DD-r²SCANH run on C4H6N2O2Ge in Pmmn finished: calculated bandgap energy = 8.93 eV
SCAN run on CV2 in P-3m1, +2% biaxial strain in the (11-20) plane, other dimensions held (remark: doubtful: the average over energy may be far from the value at the Fermi level itself, and can even change the other way) finished: DOS within ~0.2 eV of E_F = 0.423 states/eV per atom
MACE-MPA-0 (machine-learned potential) run on LaZr2Si in Cmcm (remark: doubtful: the cell is unstable against strain in DFT) finished: incompressibility = 71 GPa
r²SCAN run on Hf2ZrVN4 in Pmmm, at 3 GPa finished: calculated bandgap energy = 0.00 eV